Computed values

With r2SCAN, we obtain for monoclinic Cd$_{4}$Hg$_{2}$S$_{3}$TeSe$_{2}$ (Cm, monoclinic) a mean bond length at the Te site for 4-fold coordination of 2.791 Å and a mean bond length at the Se site for 4-fold coordination of 2.662 Å.
With PET-OMAD-S (machine-learned potential), we obtain for trigonal Ga$_{5}$BN$_{6}$ (P3m1, trigonal) a lowest zone-center optical phonon frequency (negative if imaginary) of 73.24 1/cm.